hexagonal LaPtPdIn [P-6m2], Au-for-Pt substitution, 1-in-8 replacement by MS1 (remark: doubtful: it includes the strain energy of another functional's geometry) → substitutional energy 0.28 eV